Calculations on the band of the N-C stretch of CH3 bonded to N (mixed with the C-C stretch of CH3 bonded to C; N-C stretch of CH2 bonded to C and N; 2 modes per cell) at the reacting site after the step N-H* + Hf(NEtMe)4 → N-Hf(NEtMe)3* + HNEtMe on NH2/H-terminated Si(100)-(2×1) (one of each per dimer, all NH2 on the same side of the dimer row) (lateral cell size 1.2 nm²) with rev-vdW-DF2 (remark: the product may have lower forms) yield an intensity-weighted mean harmonic frequency of 974 cm^-1.
With rev-vdW-DF2, we obtain for the band of the Si-O stretch of OH bonded to Hf and Si (mixed with the motion of the slab's own bonds; bend of OH bonded to Si; 2 modes per cell) at the reacting site after the step O-HfCl3* + N2H4 → O-HfCl2(NHNH2)* + HCl (earlier: HfCl4 binds at O-H and loses Cl as HCl) on alpha-cristobalite SiO2 (101) surface carrying 4.9 × 10¹⁴ single silanols/cm² (lateral cell size 1.6 nm²) (remark: such values missed their lab check in r2SCAN+rVV10; the product may have lower forms; less sure, as it couples to atoms that were held) an intensity-weighted mean harmonic frequency of 808 cm^-1.
Calculations on a nearest-neighbor Sc_{Hf}–H_{i} pair in polar orthorhombic hafnia (Pca2_1) (charge -2, C1 symmetry, local vibrational mode: the 2nd highest of 3) with HSE06 at r2SCAN's lattice yield a harmonic frequency of 1375 cm^-1.
With PBEsol at r2SCAN's lattice, we obtain for a nearest-neighbor F_{O}–P_{Si} pair in hafnon (hafnium silicate) (charge -4, C1 symmetry, local vibrational mode: the 3rd highest of 3, mostly of atoms other than the defect's P and F, in a phonon gap) (remark: its lab check passed, but had no case like this; may lie within the host's longitudinal optical band) a harmonic frequency of 682 cm^-1.
Calculations on a nearest-neighbor Ge_{Ga}–Mg_{Ga} pair in wurtzite gallium nitride (charge 0, C1 symmetry, local vibrational mode: the 3rd highest of 4, in a phonon gap) with r2SCAN (remark: its lab check passed, but had no case like this) yield a harmonic frequency of 370 cm^-1 and an ω_harm (²⁶Mg substituted for ²⁴Mg at the defect Mg) of 364 cm^-1.
With r2SCAN+rVV10, we obtain for the band of the skeletal bend at C bonded to two C, N and two W (mixed with the skeletal bend at W bonded to N and 10 W; the 2nd highest in wavenumber of 3 such; one mode per cell) at the reacting site after the step aniline → NHPh* + H* (aniline dissociates at a bond to H) on W(110) (clean) (lateral cell size 1.1 nm²) (remark: such values missed their lab check in r2SCAN+rVV10; the product may have lower forms) a harmonic vibrational frequency of 451 cm^-1 and a harmonic vibrational frequency upon H-to-D isotopic substitution of 409 cm^-1.
With r2SCAN+rVV10, we obtain for a gain peak (mostly the C-H stretch of CH3 bonded to C) in the infrared difference spectrum (after less before, reacting groups only, field normal to the surface, 20 cm-1 line width) of the step Pt(MeCp)Me3 → Pt(MeCp)Me2* + Me* on bare Mo(110) (1.1 nm² cell) (remark: such values missed their lab check in r2SCAN+rVV10; other bonds also changed, which the equation doesn't show; the product may have lower forms) a harmonic vibrational frequency of 3044 cm^-1.
Calculations on a nearest-neighbor Y_{Al}–H_{i} pair in wurtzite aluminum nitride (P6_3mc) (charge +1, Cs symmetry, local vibrational mode: the 2nd highest of 4, a bend or wag of H across its bond to N) with RPBE at r2SCAN's lattice yield a harmonic frequency of 975 cm^-1.